Simulation summary

Q: What does PBE0@PBE give for Mg2SSe in P3m1 (-1% uniaxial strain along [0001])?
A: The theoretical minimum direct band gap is 4.579 eV.

Task: estimate the GGA-PBE result for orthorhombic zirconium orthogermanate in Cmmm, orthorhombic (uniaxially strained by +3% along [100]).
Answer: theoretical minimum direct band gap 1.384 eV